DFT results

| crystal | space group | case | measured | theory | remark | result |
|---|---|---|---|---|---|---|
| Au7Ag2 | P-31m | - | - | r²SCAN | - | length of lattice vector a 5.017 angstrom; length of lattice vector c 7.215 angstrom; theoretical density 16.83 g cm⁻³; average distance from each atom to its closest neighbor 2.896 angstrom; closest atom–atom distance 2.896 angstrom |
| ZrSn2S6 | P-31m | - | - | HISS+SOC | - | theoretical bandgap energy 2.01 eV |
| K2Li2SeTe | P4mm | neutral antisite Te on the Se sublattice, 48-atom simulation cell, with respect to the elemental phases | - | rev-vdW-DF2 | doubtful: it includes the strain energy of another functional's geometry | E_f 0.38 eV |
| TaAlB | C2/c | C-on-B substitution, sublattice concentration 1/10 | - | r²SCAN | - | DOS near EF (about ±0.4 eV) 0.309 states/eV per atom |
| Sn3Ge13 | Cm | neutral Ge vacancy (site 4 of 9), 32-atom cell, Sn-rich | - | PBEsol | - | E_f 2.10 eV |
| V6AlSn | Pm-3 | neutral Sn vacancy defect, 32-atom supercell | - | PBEsol | doubtful: the average over energy may be far from the value at the Fermi level itself, and can even change the other way | DOS near EF (about ±0.4 eV) 1.513 states/eV per atom |
| VPdNi4 | F-43m | - | - | PET-OMat-S (machine-learned potential) | - | volume 11.9 A^3/atom |
| strontium stannate | Imma | S-on-O substitution (3-fold site), S doping level: 16.7% | undoped SrSnO3 (orthorhombic perovskite, Pnma): band gap = 4.27 eV (indirect) | HISS | - | theoretical largest Eg near the Fermi energy 3.010 eV; theoretical energy gap between occupied and unoccupied states 3.010 eV |
| ordered In0.8Al0.2As | I-4 | (100) surface, 4.7 Å thick film | - | r2SCAN+rVV10 | - | specific surface energy 1.14 J/m² |
| Cs2SeF4Cl2 | I4/m | (101) surface, 11.6 Å thick film | - | LDA | - | E_vac − E_VBM 6.37 eV |
| V6Mo2Mn | C2/m | (001) surface, 6.3 Å thick film | - | LDA | doubtful: it includes the strain energy of another functional's geometry | specific surface energy 3.55 J/m² |
| La2Pd4InAl3 | C222 | - | - | PBEsol | - | DOS near EF (about ±0.4 eV) 0.681 states/eV per atom |
| Tl2TcF6 | P-3m1 | Pb-on-Tl substitution, sublattice concentration 1/6 | - | v2-sregTM | doubtful: the average over energy may be far from the value at the Fermi level itself, and can even change the other way | DOS near EF (about ±0.4 eV) 0.919 states/eV per atom |
| Sr2PtNiO6 | R-3 | neutral antisite Pt on the Ni sublattice, 40-atom supercell | - | PBEsol | - | DOS near EF (about ±0.4 eV) 0.592 states/eV per atom |
| YAu2Ga2 | P4/nmm | (100) surface, 8.5 Å thick film | - | r²SCAN | doubtful: the cells may differ in a second way, such as a distortion that only some of them made, so their differences needn't come from the stated change | DOS near EF (about ±0.2 eV) 0.391 states/eV per atom |
| ordered Mg0.125Zn0.875O | I-4m2 | Cu-on-Zn substitution (site 2 of 2), sublattice concentration 1/14 | - | GAM | - | net μ_spin per cell 0.999 μ_B; max. atomic spin moment ms 0.512 μ_B |
| LiLa2FeO6 | R-3 | P-on-Li substitution, sublattice concentration 1/4 | - | r²SCAN | not the ground state | net μ_spin per cell 14 μ_B; max. atomic spin moment ms 3.120 μ_B |
| LaRhIn | P31m | neutral In vacancy defect, 27-atom supercell | - | r²SCAN | - | average outward displacement of the defect's nearest neighbors 0.035 angstrom; max. displacement of host atoms 0.266 angstrom |
| CaAl2Te4 | P4/nbm | (100) surface, 4.0 Å thick film | - | HSE06 | - | electron affinity 3.17 eV |
| BaTiNiAs2 | - | (100) film, about 12 Å thick, with Zr for the outermost Ti | - | HISS | - | max. atomic spin moment ms 0.881 μ_B |
| Al3GaP3Sb | Amm2 | - | - | SevenNet-0 (machine-learned potential) | - | formation energy per atom -0.46 eV/atom |
| SrPd2Ga | P63/mmc | (10-10) surface, 11.3 Å thick film | - | HSE06 | - | DOS near EF (about ±0.2 eV) 0.448 states/eV per atom |
| BaFe2F8 | C2 | neutral Fe vacancy defect, 33-atom supercell | - | r²SCAN | doubtful: the cell isn't fully relaxed | net μ_spin per cell 2 μ_B; max. atomic spin moment ms 4.055 μ_B |
| GeSbSe | C2/m | 2D form, 1 monolayer | - | MACE-MPA-0+D3(BJ) (machine-learned potential) | - | cleavage energy 0.45 J/m² |
| Mg2InBi | Pmmn | (100) surface, 10.6 Å thick film | - | r2SCAN+D4+SOC | doubtful: the cells may differ in a second way, such as a distortion that only some of them made, so their differences needn't come from the stated change | DOS near EF (about ±0.2 eV) 0.430 states/eV per atom |
| Ni3AuSb8 | R-3 | neutral Sb-on-Ni antisite, 48-atom cell | - | AM05 | - | DOS near EF (about ±0.4 eV) 0.423 states/eV per atom |
| Ba2CaAu | P4/mmm | Zn-on-Au substitution, sublattice concentration 1/8 | - | r²SCAN | - | length of lattice vector a 4.055 angstrom; length of lattice vector c 10.39 angstrom; average distance from the impurity site to the 8 nearest atoms 3.462 angstrom; lattice volume change on a per-atom basis 0.099 % |
| VIr3In2 | P4/mmm | - | - | LDA | - | theoretical bandgap energy 0.00 eV |
| BaNbP2O8 | P-3m1 | - | - | r2SCAN+SOC | - | DOS near EF (about ±0.4 eV) 0.386 states/eV per atom |
| LaHCl2 | R3m | 2D form, 1 monolayer | - | HISS+SOC | - | theoretical lowest direct bandgap 6.666 eV |
| Hf5TaFe4 | P4/mmm | (110) surface, 8.8 Å film | - | SOGGA | - | vacuum work function 4.22 eV |
| Sn4S7O | R3m | - | - | MACE-MPA-0 (machine-learned potential) | - | bulk modulus K 48 GPa |